DFT results

Task: estimate the HSE06 result for neutral V_O (site 1 of 3) in barium manganite in No. 160 (relative to the pure elements, supercell of 30 atoms) (remark: doubtful: it includes the strain energy of another functional's geometry).
Answer: formation energy E_f 2.33 eV

Task: estimate the HSE06 result for a (001)-oriented slab of InTi₃ (approximately 10 Å in thickness, {10-10}-oriented in the parent hexagonal frame, thallium in place of the outermost indium).
Answer: electron work function 4.13 eV

Q: What does BEEF-vdW give for a neutral Mo vacancy (next to 1 C and 2 N) in Ti5Mo3C2N2 in C2 (36-atom cell, from the pure elements) (remark: doubtful: it includes the strain energy of another functional's geometry)?
A: The formation energy E_f is 2.57 eV.

Task: estimate the PET-OMAD-S (machine-learned potential) result for Ga₃Nb₄Ta in No. 140.
Answer: volume 16.5 Å³/atom

Q: What does SOGGA give for Zr₂Hf₃C₃N₂ in No. 8?
A: The DOS near EF (about ±0.4 eV) is 0.220 states/eV per atom.

Q: What does HSE06 give for the (11-20) surface of BaSrTe2 in R3m (9.4 Å film)?
A: The computed Eg^dir is 2.623 eV.

Task: estimate the LDA+SOC result for In₃Cs₂ in No. 139.
Answer: ΔEf -0.25 eV/atom

Task: estimate the r2SCAN result for C_N (next to 5 Sc and 1 Y) in ScYN₂ in No. 12 (1 out of 16).
Answer: unit-cell edge length a 10.54 Å, lattice parameter b 4.742 Å, lattice parameter c 9.413 Å, average nearest-neighbor distance at the 6-coordinate dopant site 2.353 Å and per-atom volume change ΔV/V0 0.725 %

Q: What does PBEsol give for Ni₂TiHf₂ in No. 71?
A: The θD from the mean sound velocity is 243.3 K.

Q: What does LDA give for a neutral Ga vacancy in InGaAl2N4 in Amm2 (32-atom cell)?
A: The computed largest Eg near the Fermi energy is 0.932 eV and the computed highest occupied to lowest unoccupied eigenvalue gap is 0.000 eV.

Q: What does optPBE-vdW give for Ir substituting for Cu in Cu3AsS4 in P-43m (1 in 12)?
A: The DOS near EF (about ±0.4 eV) is 0.379 states/eV per atom.

Q: What does HSEsol give for neutral V_Pd in PdBe₁₂ in No. 139 (52-atom supercell)?
A: The DOS near EF (about ±0.4 eV) is 0.145 states/eV per atom.

Q: What does r²SCAN+SOC give for Mo₂WGe₆ in No. 71 (remark: doubtful: it includes the strain energy of another functional's geometry)?
A: The ΔEf is -0.02 eV/atom.

Q: What does r2SCAN give for the (100) surface of Sr2IrCuO6 in I4/m (8.0 Å film) (remark: not the ground state)?
A: The net magnetic moment μ is 0.34 μB/atom.

Task: estimate the r2SCAN result for Cl_Se (site 1 of 2) in Pb₇S₂Se₃Te₂ in No. 2 (1 out of 6).
Answer: computed largest Eg near the Fermi energy 0.709 eV and computed highest occupied to lowest unoccupied eigenvalue gap 0.000 eV

Task: estimate the r²SCAN+D3(BJ) result for Ru₂Cl₅Br in No. 38.
Answer: unit-cell edge length a 5.651 Å, lattice parameter b 10.57 Å and lattice parameter c 6.211 Å